DFT results

MgMnOSe in Pm, on the lattice of MgMnOS
functional: PBE
nearest-neighbor distance averaged over all atoms: 2.212 angstrom
mean bond length between the Se site and its 6 nearest neighbours: 2.578 angstrom

ordered Sn0.5Si0.5SSe, nanosheet
functional: r2SCAN
nearest-neighbor distance averaged over all atoms: 2.439 angstrom
thickness between the outermost atoms: 2.927 angstrom
lattice parameter along the a axis: 3.570 angstrom
lattice parameter b: 6.232 angstrom
mean bond length between the Si site and its 6 nearest neighbours: 2.438 angstrom

CdZn5Se6 in P3m1, in the CdZn5S6 lattice
functional: LDA
nearest-neighbor distance averaged over all atoms: 2.311 angstrom
mean bond length between the Se site and its 4 nearest neighbours: 2.330 angstrom

RuAl in P-6m2, on the lattice of CoAl
functional: PBEsol
nearest-neighbor distance averaged over all atoms: 2.442 angstrom
mean bond length between the Ru site and its 12 nearest neighbours: 2.573 angstrom

Cs2LiScCl6 in R-3m, +3.6% (10-10) biaxial strain, out-of-plane dimension fixed
functional: PBEsol
nearest-neighbor distance averaged over all atoms: 2.724 angstrom
shortest Sc nearest-neighbour distance: 2.478 angstrom
distance from Sc to its farthest first-shell neighbor: 2.497 angstrom

SnGeBi2Te5 in R3m, +1.5% [1-100]/[0001] shear strain
functional: rev-vdW-DF2
nearest-neighbor distance averaged over all atoms: 3.025 angstrom
shortest Te nearest-neighbour distance: 2.863 angstrom
distance from Te to its farthest first-shell neighbor: 3.419 angstrom

ordered Ga2.5Al2.5C3N in P3m1, +1.8% [11-20]/[1-100] shear strain
functional: PBEsol
nearest-neighbor distance averaged over all atoms: 1.944 angstrom
shortest C nearest-neighbour distance: 1.889 angstrom
distance from C to its farthest first-shell neighbor: 2.250 angstrom

ordered YAlGe0.75Si0.25 in Amm2, +3% (001) biaxial strain, out-of-plane dimension fixed
functional: PBEsol
nearest-neighbor distance averaged over all atoms: 2.810 angstrom
shortest Ge nearest-neighbour distance: 2.752 angstrom
distance from Ge to its farthest first-shell neighbor: 3.097 angstrom

InSc3O6 in Cm, +3.6% biaxial strain in the (010) plane, other dimensions held
functional: PBE
nearest-neighbor distance averaged over all atoms: 2.095 angstrom
shortest O nearest-neighbour distance: 2.036 angstrom
distance from O to its farthest first-shell neighbor: 2.483 angstrom

RuFeTe2Se2 in P2/m, +1.5% (100) biaxial strain, out-of-plane dimension fixed
functional: PBE
remark: doubtful
nearest-neighbor distance averaged over all atoms: 2.503 angstrom
shortest Fe nearest-neighbour distance: 2.456 angstrom
distance from Fe to its farthest first-shell neighbor: 2.552 angstrom

Ca2NBr in R-3m, +2.25% (0001) biaxial strain, out-of-plane dimension fixed
functional: PBEsol
nearest-neighbor distance averaged over all atoms: 2.627 angstrom
shortest Br nearest-neighbour distance: 3.088 angstrom
distance from Br to its farthest first-shell neighbor: 3.088 angstrom

1T-NbTe2 in P-3m1, +3% (0001) biaxial strain, out-of-plane dimension fixed
functional: PBE+D3(BJ)
nearest-neighbor distance averaged over all atoms: 2.813 angstrom
shortest Nb nearest-neighbour distance: 2.813 angstrom
distance from Nb to its farthest first-shell neighbor: 2.813 angstrom